With rev-vdW-DF2//r2SCAN+rVV10, we obtain for EtSH adsorbed on bare α-MoO3(010) (molecular adsorption, coverage 0.77 nm⁻²) (remark: not checked against measurements; the gap nearly closes, so it's sensitive to the cell and method) an adsorbate binding energy E<sub>b</sub> (more negative = stronger binding) of -0.26 eV.